Computed values

| compound | symmetry | case | theory | remark | result |
|---|---|---|---|---|---|
| gaseous Co(OAc)3 | - | name: tris(acetato)cobalt | ωB97X-D3(BJ) | - | zero-point vibrational energy (ZPVE) 4.309 eV |
| Ge-O bond breaking by HF(aq) in SiGe modeled as a GeH2(SiH3)-OH cluster | - | extra explicit waters: 3, etchant: 1 M, mechanism: associative | PBE0-D3(BJ)/SMD//B3LYP-D4 | this method missed its lab check; the change with temperature is unreliable | log10 of the Eyring rate constant per bond (s⁻¹) at 80 °C and 1 M etchant 2.7 |
| zinc-blende SiGe | F-43m | carbon at the silicon position neighboring a vacant germanium site (CSi–VGe), chemically ordered alloy, total spin moment of 0 μ_B in the 0 charge state and 1 μ_B in the -1 charge state | HISS | the same atoms are lower as another defect; the spin is unsure; may be a broken-symmetry spin state; other motions may carry the capture; the carrier changes its orbital on the way; such barriers missed their lab check, and real ones can be far lower | electron capture barrier from Marcus theory (initial charge state 0) 0.05 eV |
| HfO2 (monoclinic, (001) orientation) on SiO2 (amorphous) | - | O atom (bonded to 1 Si at 1.62 Å and 2 Hf at 2.08 to 2.52 Å; 2.8 Å from the defect's centre; 0.2 Å into the monoclinic HfO2 from the interface) at an O vacancy (charge -1; spin moment 1 μB; 0.6 Å into the amorphous SiO2 from the interface) in a stack | r2SCAN ΔSCF on HSE06 geometries | atoms' shifts narrowly missed their lab check; one small model of the interface; the mean of any spin-split line | O 1s chemical shift relative to the same atom in the absence of the defect -0.46 eV |
| amorphous In-Zn-O with In:Zn = 1:2 | - | O atom (bonded to 1 In and 3 Zn; 3.28 Å from the defect) at an O vacancy holding one H (charge -1; as H on metal; the missing O was bonded to 5 Zn; nearest metals Zn at 1.8 Å, Zn at 1.9 Å, Zn at 2.1 Å, Zn at 2.2 Å and Zn at 2.3 Å) | r2SCAN | not checked against measurements; a learned potential made the glass; it may ionize in a larger cell; metals trap two of the electrons, and in HSE06 such forms are almost never as stable as charge +1; without the cell's charged background, about 0.2 eV higher per unit of positive charge; with the core hole its sign may differ | initial-state O 1s binding energy relative to the average for oxygen in the defect-free film -0.39 eV; O 1s binding energy shift without final-state effects, relative to the same atom in the absence of the defect 0.08 eV |
| amorphous InGaZnO4 of low density (5.24 g/cm³) | - | O atom (neighbours Zn at 1.95 Å (which has 4 O), Zn at 1.95 Å (4 O), In at 2.14 Å (6 O), In at 2.29 Å (4 O); 3.68 Å from the defect) at an O vacancy holding one H (charge -1; as H on metal; the missing O was bonded to 2 In and 1 Zn; nearest metals In at 1.5 Å, In at 1.8 Å, Zn at 2.1 Å, Ga at 3.3 Å and Zn at 3.5 Å) | LAK on r2SCAN geometries | such values missed their lab check; a learned potential made the glass; it may ionize in a larger cell; metals trap two of the electrons, and in HSE06 such forms are almost never as stable as charge +1 | ¹⁷O quadrupole coupling C_Q (eQV_zz/h) -1.80 MHz; quadrupolar asymmetry 0.51 |
| NiAl(100)-Al surface carrying an atomic Cl adlayer | - | simulation cell of 1.0 nm² in the surface plane | RPBE//rev-vdW-DF2 | not checked against measurements | mean formation energy per adsorbate at 10.0 per nm², against Cl2(g) -2.09 eV; mean formation energy per adsorbate at 12.1 per nm², against Cl2(g) -1.66 eV |
| a-Ta2O5 with 4.7 OH/nm² | - | reaction O-H* + O-AlCl2* → (O)2AlCl* + HCl (later ligand exchange; following O-H* + AlCl3 → O-AlCl2* + HCl; the grafted Al is bonded to one O and two OH of the surface), 1.27 nm² slab cell | transition-state theory on ωB97M-V//r2SCAN+rVV10 | r2SCAN+rVV10 missed its lab check on barriers; one patch of a glass that a learned potential made; the products lie above the transition state | log k (base 10, s⁻¹), 100 °C -1.3; log k (base 10, s⁻¹), 200 °C 1.7; log k (base 10, s⁻¹), 300 °C 3.7; log k (base 10, s⁻¹), 400 °C 5.1 |
| La2O3(0001) (hexagonal, hydroxylated, 10.0 OH/nm²) | - | O atom (in CHO2; bonded to C, and to La of the surface; accepting an H bond from O) of the adsorbed product of the step OH* + HCOOH → O2CH* + H2O, θ = 0.83 nm⁻² | r2SCAN on r2SCAN+rVV10 geometries | one of several forms of this termination; the surface is metastable, as it has a lower form; the product may have lower forms | ground-state Bader charge of O -1.26 e |
| Si(100)-(2×1) slab fully F-capped at the dimers, one F per dimer atom | - | etch step (*Si)SiF3 + Cl(g) → *Si• + SiClF3(g) (Cl• breaking the last Si-Si back bond; once the site has reacted with 2 F2), lateral cell area of 1.18 nm² | HSE06-D3(BJ)//r2SCAN+rVV10 with a CCSD(T) cluster correction | this method missed its lab check on barriers; a barrierless path may exist; its electronic state is in doubt; semilocal DFT tends to lower or remove radicals' barriers; without the halogen atom's spin-orbit coupling | E_TS − E_separated reactants 0.38 eV |
| Bi-doped In2O3 (Ia-3, 9.5×10²⁰ cm⁻³, 3.12% of In sites substituted) | - | dopants: neutral and periodic, site neighbors: 6 O, lattice: undoped r2SCAN, site symmetry: -3, SOC: off | HSE06 on r2SCAN geometries | not checked against measurements; another form is close in energy, and other methods may prefer it; one dopant per cell can't show mixed charge states | free carriers per dopant in the host bands 0.00 |
| additional Co atom in BPSG containing three B and two P atoms for every 14 Si atoms | - | E_F = (E_VBM + E_CBM)/2 | r2SCAN+rVV10 on r2SCAN geometries | not checked against measurements; the glass is a bond-switching model | stable charge state q 1 e |
| Zr(OH)F3···H2O precursor complex on the gas-phase protolysis pathway to Zr(OH)2F2 + HF | - | spin multiplicity 1 | ωB97X-D3(BJ) | - | H-F bond distance (bond that forms during the reaction) 2.45 Å; MBO of the H–F bond that forms in the reaction 0.00 |
| bare Cu(100) | - | surface Cu atom (bonded to H and 8 Cu, and to Cl of the adsorbate; 0.1 Å above the adsorbate-free surface's top heavy atom) beside reacted HCl (split into Cl (on Cu) and H (on Cu)), coverage 0.99 per nm² | r2SCAN on r2SCAN+rVV10 geometries | other products may be lower | ground-state Bader charge of Cu 0.20 e; q_Bader(Cu) with the core hole (hole charge included) 0.70 e |
| hydroxylated monoclinic HfO2(001), with 7.6 bridging OH per nm² | - | reaction O-H* + O-AlMe(OiPr)* → (O)2Al(OiPr)* + CH4 (later ligand exchange; following O-H* + AlMe2(OiPr) → O-AlMe(OiPr)* + CH4; the grafted Al is bonded to two O and one OH of the surface), periodic cell with a 1.06 nm² cross section | transition-state theory on HSE06-D3(BJ)//r2SCAN+rVV10 | r2SCAN+rVV10 missed its lab check on barriers | log10 of the first-order rate constant for barrier crossing in 1/s at 100 °C 0.9; log10 of the first-order rate constant for barrier crossing in 1/s at 200 °C 3.5; log10 of the first-order rate constant for barrier crossing in 1/s at 300 °C 5.2; log10 of the first-order rate constant for barrier crossing in 1/s at 400 °C 6.3 |
| gas-phase abstraction Ru(CH2CHCHCH2)(PhEt) + NH2 → Ru(cyclo[C(CHCH3)CHCHCHCHCH])(CH2CHCHCH2) + NH3 | - | PhEt: ethylbenzene | PW6B95-D3(BJ)//ωB97X-D3(BJ) | the same calculation in ωB97M-V missed its lab check on activation energies | 298 K activation enthalpy for the doublet channel measured from the separated-reactant asymptote 8.3 kJ mol⁻¹ |
| elementary step WOCl4(ads) + Si(ads) → WOCl3(ads) + SiCl(ads) on Si-terminated tetragonal WSi2(112) at a precoverage of 14.5 Si nm⁻² | - | simulation cell of 1.24 nm² in the surface plane | rev-vdW-DF2 | this method missed its lab check on clean surfaces' barriers; the surface itself rearranges; the search may have missed a lower arrangement of the layer; the clean surface was searched harder than the layer; only an estimate, as no saddle converged | ΔΔE_TS (covered − clean, each vs. gas phase) 0.80 eV |
| 4H-SiC | P63mc | Ru on Si's site, 4H polytype, charge +1, spin 1/2, on the hexagonal site of Si, about C1 symmetry, nucleus: Si with 4 C at 1.87 to 1.90 Å, 3.11 Å from the atom with the most spin | HSE06 | sensitive to the k-mesh | integrated spin magnetization in the atom's Voronoi volume 0.010 electrons; local s-channel spin population (PAW-sphere projection) 0.002 electrons; net p-electron spin within the atom's projector augmented-wave sphere 0.006 electrons; N_d↑ − N_d↓ in the atom's PAW sphere 0.001 electrons |
| gaseous CoCp(C2H4)2 | - | name: (cyclopentadienyl)bis(ethylene)cobalt | binary-encounter-Bethe (BEB) theory on G0W0 levels//ωB97X-D3(BJ) | not checked against measurements | electron-impact total ionization cross section (TICS) at 8 eV 0.183 Å²; electron-impact total ionization cross section (TICS) at 10 eV 1.05 Å²; electron-impact total ionization cross section (TICS) at 12 eV 2.46 Å²; electron-impact total ionization cross section (TICS) at 15 eV 5.30 Å²; electron-impact total ionization cross section (TICS) at 20 eV 11.0 Å²; electron-impact total ionization cross section (TICS) at 30 eV 19.6 Å² |
| the reaction Rh(C2H4)2(acac)* → Rh(CH3C(O)CHC(CH2)O)(C2H4)2* + H* on Rh(211) precovered with 7.3 CO per nm² | - | 1.78 nm² cell, acac: acetylacetonate | optB88-vdW//rev-vdW-DF2 | the same calculation in rev-vdW-DF2 missed its lab check on clean surfaces' barriers; it binds differently on the clean surface | ΔΔE_TS (covered − clean, each vs. gas phase) 1.31 eV |
| dissociation of adsorbed SiF2I into SiFI* and F* on Si-terminated Mo5Si3(110) | - | - | harmonic transition-state theory on r2SCAN+rVV10//rev-vdW-DF2 | the same calculation in rev-vdW-DF2 missed its lab check on barriers | 200 °C forward rate constant, log10(k/s⁻¹) 6.3; 300 °C forward rate constant, log10(k/s⁻¹) 7.4; 400 °C forward rate constant, log10(k/s⁻¹) 8.2; 300 °C reverse rate constant per site at unit coverages, log10(k/s⁻¹) 7.6 |
| (10-10) surface of GaN with one NH2 group bound to each outermost gallium atom and one hydrogen atom to each outermost nitrogen atom | - | surface N atom (bonded to 3 H and Ga; donating an H bond to N, donating an H bond to O; 0.1 Å above the adsorbate-free surface's top heavy atom) beside reacted acetylacetone (enol) (split into C5H7O2 (with no bond to the surface) and H (on N)), θ = 1.01 nm⁻² | PBEsol ΔSCF on r2SCAN+rVV10 geometries | its lab check passed, but had no case like this; other products may be lower | N 1s core ionization energy (relative to the vacuum level of the surface with no adsorbate, calibrated using one experimental peak) 403.97 eV; N 1s CLS relative to the substrate component 2.73 eV |
| ScAl7N8 | Cm | platinum interstitial (Pt_{i}), alloy with an ordered atomic arrangement | r2SCAN | this charge state isn't settled | Bader charge of the Pt atom in charge state +4 0.76 e; Bader charge of the Pt atom in charge state +1 -0.45 e; Bader charge of the Pt atom in charge state 0 -0.78 e; Bader charge of the Pt atom in charge state -2 -1.73 e |
| polar o-ZrO2 with 6.25% of the cations replaced by La and 1.56% of the O sites left vacant as compensation | - | (001) film with ε_xx = ε_yy = -1% in the film plane, one Zr30La2O63 SQS supercell, all polar units switched together via the tetragonal phase | HSE06 on r2SCAN+rVV10 geometries | not checked against measurements; the reversed state isn't stable | energy barrier to the tetragonal phase 24.9 meV per formula unit |